According to r²SCAN, Ba2 N1 O3 U1 (Immm, #71) has a magnetic moment of 0.0 μB/atom.

According to r²SCAN, Ni4 Ru3 (I4/mmm, #139) (remark: the magnetic order is undecided) has a magnetic moment of 0.0 μB/atom.

At the r²SCAN level, La2Pd6B (R-3m) shows a magnetic moment of 0.0 μB/atom.

According to r²SCAN, K1 P1 Ru1 (P4/nmm, #129) has a magnetic moment of 0.0 μB/atom.

At the r²SCAN+rVV10 level, Cu2 S1 Sn1 Te2 (Imm2, #44) shows a magnetic moment of 0.0 μB/atom.

At the r²SCAN level, Au5 Cd1 La1 (I-4m2, #119) shows a magnetic moment of 0.0 μB/atom.

According to r²SCAN, ordered Sr0.5Ca0.5Sn (Pmma, #51) has a magnetic moment of 0.0 μB/atom.

At the r²SCAN level, Ga3AlN4 (Pmn21) shows a magnetic moment of 0.0 μB/atom.

At the r²SCAN+rVV10 level, cubic CuSe2 shows a magnetic moment of 0.0 μB/atom.

According to r²SCAN, C8 Nb15 Sb1 (Cm, #8) has a magnetic moment of 0.0 μB/atom.

At the HSE level, La2ZnO4 (Pnma) shows a magnetic moment of 0.0 μB/atom.

At the r²SCAN+U+rVV10 level, cryolite-type Na3CuF6 (P21/c, #14) (remark: the magnetic order is undecided) shows a magnetic moment of 0.2 μB/atom.

According to r²SCAN, Sc3 Si3 V2 (P63/mcm, #193) has a magnetic moment of 0.0 μB/atom.

According to r²SCAN, K2 O9 Ti4 (C2/m, #12) has a magnetic moment of 0.0 μB/atom.

At the r²SCAN level, TbGa3(BO3)4 (R32) (remark: 4f moments left out) shows a magnetic moment of 0.0 μB/atom.

At the r²SCAN+rVV10 level, CsI3 (Pnma) shows a magnetic moment of 0.0 μB/atom.

According to r²SCAN, As3 Rh4 Si1 (Pm, #6) has a magnetic moment of 0.0 μB/atom.

At the r²SCAN+rVV10 level, Bi1 Cs3 (Fm-3m, #225) shows a magnetic moment of 0.0 μB/atom.

According to r²SCAN, Ir3 La6 Pt1 (P21/m, #11) has a magnetic moment of 0.0 μB/atom.

According to r²SCAN, Ga2 Sc1 Th2 (P4/mbm, #127) has a magnetic moment of 0.0 μB/atom.

According to rev-vdW-DF2, Ga2 Hg1 Te2 (R-3m, #166) has a magnetic moment of 0.0 μB/atom.

According to HSE, Ho2 Mg1 O4 (Fd-3m, #227) (remark: 4f moments left out) has a magnetic moment of 0.0 μB/atom.

According to GGA-PBEsol, Ti2ZnN MAX phase has a magnetic moment of 0.0 μB/atom.

At the r²SCAN+rVV10 level, As5 Nb3 O15 (Pnc2, #30) shows a magnetic moment of 0.0 μB/atom.

According to r²SCAN, ordered Hf0.25Ti0.75C (R-3m, #166) has a magnetic moment of 0.0 μB/atom.

According to r²SCAN, C2 Ge1 Hf1 Ta2 (P63/mmc, #194) has a magnetic moment of 0.0 μB/atom.

According to HSE, Cd1 O5 Sn2 (Cmcm, #63) has a magnetic moment of 0.0 μB/atom.

According to r²SCAN+rVV10, Co3O4 (Fd-3m) has a magnetic moment of 0.0 μB/atom.

According to r²SCAN+rVV10, N2 Si1 Sr1 (P21/c, #14) has a magnetic moment of 0.0 μB/atom.

According to r²SCAN+rVV10, KTmHgS3 (Cmcm) (remark: 4f moments left out) has a magnetic moment of 0.0 μB/atom.

According to HSE, CaAl2Se2S2 (Cccm) has a magnetic moment of 0.0 μB/atom.

At the r²SCAN level, Co1 Fe14 Mo1 (Cmmm, #65) shows a magnetic moment of 2.3 μB/atom.